According to DFT-r2SCAN, an H atom (neighbours In at 1.68 Å (which has 3 O); nearest O at 2.36 and 2.58 Å) at an O vacancy holding one H (charge 0; as H on metal; the missing O was bonded to 2 In and 1 Zn; nearest metals In at 1.9 Å, In at 2.3 Å, Zn at 2.4 Å, In at 3.2 Å and Zn at 3.3 Å) in low-density a-InGaZnO4 model with ρ = 5.53 g·cm⁻³ (remark: a learned potential made the glass; this form is never the stable one in HSE06) has a net s spin on the atom (in its PAW sphere) of 0.019 electrons.